ordered In0.75Ga0.25Te (I-42m, no. 121); PBEsol; formation energy: -0.26 eV per atom
Sn3HfO8 (Cmmm, no. 65); r2SCAN; mean electron effective mass: 0.23 electron masses